Simulation summary

the gas-phase reaction VCp2 + NH3 → VCp(NH2) + CpH was studied in transition-state theory on r²SCAN-D4//PBE0-D3(BJ) (remark: not checked against measurements; the saddle lies below the separated products; the barrier from the reactants' complex may be much higher), where its log10 of the pseudo-first-order rate constant in s⁻¹ at 100 Pa of co-reactant and 200 °C equals -11.2, its log10 of the pseudo-first-order rate constant in s⁻¹ at 100 Pa of co-reactant and 300 °C equals -8.5 and its log10 of the pseudo-first-order rate constant in s⁻¹ at 100 Pa of co-reactant and 400 °C equals -6.7. the gas-phase reaction Si(OMe)4 + NH3 → Si(NH2)(OMe)3 + MeOH was studied in transition-state theory on ωB97M(2)//PBE0-D3(BJ) (remark: not checked against measurements; the barrier from the reactants' complex may be much higher), where its log10 of the pseudo-first-order rate constant in s⁻¹ at 100 Pa of co-reactant and 200 °C equals -11.8, its log10 of the pseudo-first-order rate constant in s⁻¹ at 100 Pa of co-reactant and 300 °C equals -9.3 and its log10 of the pseudo-first-order rate constant in s⁻¹ at 100 Pa of co-reactant and 400 °C equals -7.5. Within transition-state theory on ωB97M-V//PBE0-D3(BJ), the gas-phase reaction Si2Cl6 + NH3 → SiCl3(NH2) + SiHCl3 (remark: not checked against measurements; the barrier from the reactants' complex may be much higher) is found to have a log10 of the pseudo-first-order rate constant in s⁻¹ at 100 Pa of co-reactant and 200 °C of -10.6, a log10 of the pseudo-first-order rate constant in s⁻¹ at 100 Pa of co-reactant and 300 °C of -8.2 and a log10 of the pseudo-first-order rate constant in s⁻¹ at 100 Pa of co-reactant and 400 °C of -6.5. the gas-phase reaction PdCp(allyl) + H2O → Pd(allyl)(OH) + CpH was studied in transition-state theory on PBE0-D3(BJ) (remark: not checked against measurements; the saddle lies below the separated products; the barrier from the reactants' complex may be much higher), where its log10 of the pseudo-first-order rate constant in s⁻¹ at 100 Pa of co-reactant and 200 °C equals -6.3, its log10 of the pseudo-first-order rate constant in s⁻¹ at 100 Pa of co-reactant and 300 °C equals -3.7 and its log10 of the pseudo-first-order rate constant in s⁻¹ at 100 Pa of co-reactant and 400 °C equals -2.6. Within transition-state theory on PBE0-D3(BJ), the gas-phase reaction Si(OEt)4 + HF → SiF(OEt)3 + EtOH (remark: not checked against measurements; the barrier from the reactants' complex may be much higher) is found to have a log10 of the pseudo-first-order rate constant in s⁻¹ at 100 Pa of co-reactant and 200 °C of -3.2, a log10 of the pseudo-first-order rate constant in s⁻¹ at 100 Pa of co-reactant and 300 °C of -2.2 and a log10 of the pseudo-first-order rate constant in s⁻¹ at 100 Pa of co-reactant and 400 °C of -1.5. Within transition-state theory on ωB97M(2)//PBE0-D3(BJ), the gas-phase reaction SiH2Cl2 + NH3 → SiH2Cl(NH2) + HCl (remark: not checked against measurements; the barrier from the reactants' complex may be much higher) is found to have a log10 of the pseudo-first-order rate constant in s⁻¹ at 100 Pa of co-reactant and 200 °C of -2.4, a log10 of the pseudo-first-order rate constant in s⁻¹ at 100 Pa of co-reactant and 300 °C of -1.6 and a log10 of the pseudo-first-order rate constant in s⁻¹ at 100 Pa of co-reactant and 400 °C of -1.0. Within transition-state theory on ωB97M-V//PBE0-D3(BJ), the gas-phase reaction Rh(EtCp)(CO)2 + NH3 → Rh(NH2)(CO)2 + EtCpH (remark: not checked against measurements; the saddle lies below the separated products; the barrier from the reactants' complex may be much higher) is found to have a log10 of the pseudo-first-order rate constant in s⁻¹ at 100 Pa of co-reactant and 200 °C of -12.4, a log10 of the pseudo-first-order rate constant in s⁻¹ at 100 Pa of co-reactant and 300 °C of -9.8 and a log10 of the pseudo-first-order rate constant in s⁻¹ at 100 Pa of co-reactant and 400 °C of -8.1. Within transition-state theory on PBE0-D3(BJ), the gas-phase reaction HfEt4 + H2S → HfEt3(SH) + C2H6 (remark: not checked against measurements; the barrier from the reactants' complex may be much higher) is found to have a log10 of the pseudo-first-order rate constant in s⁻¹ at 100 Pa of co-reactant and 200 °C of 1.4, a log10 of the pseudo-first-order rate constant in s⁻¹ at 100 Pa of co-reactant and 300 °C of 1.5 and a log10 of the pseudo-first-order rate constant in s⁻¹ at 100 Pa of co-reactant and 400 °C of 1.5. Within transition-state theory on ωB97M(2)//PBE0-D3(BJ), the gas-phase reaction Ta(OtBu)5 + H2S → Ta(OtBu)4(SH) + tBuOH (remark: not checked against measurements; the saddle lies below the separated products; the barrier from the reactants' complex may be much higher) is found to have a log10 of the pseudo-first-order rate constant in s⁻¹ at 100 Pa of co-reactant and 200 °C of 0.6, a log10 of the pseudo-first-order rate constant in s⁻¹ at 100 Pa of co-reactant and 300 °C of 0.8 and a log10 of the pseudo-first-order rate constant in s⁻¹ at 100 Pa of co-reactant and 400 °C of 0.9. the gas-phase reaction Sb(NEtMe)3 + NH3 → Sb(NH2)(NEtMe)2 + HNEtMe was studied in transition-state theory on CCSD(T)//PBE0-D3(BJ) (remark: not checked against measurements; the barrier from the reactants' complex may be much higher), where its log10 of the pseudo-first-order rate constant in s⁻¹ at 100 Pa of co-reactant and 200 °C equals -7.0, its log10 of the pseudo-first-order rate constant in s⁻¹ at 100 Pa of co-reactant and 300 °C equals -5.4 and its log10 of the pseudo-first-order rate constant in s⁻¹ at 100 Pa of co-reactant and 400 °C equals -4.3. the gas-phase reaction CuCp2 + H2O → CuCp(OH) + CpH was studied in transition-state theory on ωB97M(2)//PBE0-D3(BJ) (remark: not checked against measurements; the saddle lies below the separated products; the barrier from the reactants' complex may be much higher), where its log10 of the pseudo-first-order rate constant in s⁻¹ at 100 Pa of co-reactant and 200 °C equals -5.0, its log10 of the pseudo-first-order rate constant in s⁻¹ at 100 Pa of co-reactant and 300 °C equals -3.7 and its log10 of the pseudo-first-order rate constant in s⁻¹ at 100 Pa of co-reactant and 400 °C equals -2.8. Within transition-state theory on PBE0-D3(BJ), the gas-phase reaction GaMe3 + HF → GaMe2F + CH4 (remark: not checked against measurements; the barrier from the reactants' complex may be much higher) is found to have a log10 of the pseudo-first-order rate constant in s⁻¹ at 100 Pa of co-reactant and 200 °C of 2.0, a log10 of the pseudo-first-order rate constant in s⁻¹ at 100 Pa of co-reactant and 300 °C of 2.2 and a log10 of the pseudo-first-order rate constant in s⁻¹ at 100 Pa of co-reactant and 400 °C of 2.3.